Computed values

formula; space group; case; functional; substitutional energy [eV]
RhPd3As8; R-3, No. 148; point defect Au(Pd), on 1 of 6 sublattice sites; DFT-HSE06; 0.96